KRbCs2F4 (P2/m)
functional: HSE06
mean distance from the K site to its 6 nearest neighbours: 2.796 Å

K4HCl2Br (P2/m)
functional: r²SCAN
mean distance from the K site to its 6 nearest neighbours: 3.146 Å

CoAuK2O4 (Pm)
functional: GGA-PBEsol
mean distance from the K site to its 6 nearest neighbours: 2.778 Å

K4AuBr2Cl (P2/m)
functional: r²SCAN
mean distance from the K site to its 6 nearest neighbours: 3.276 Å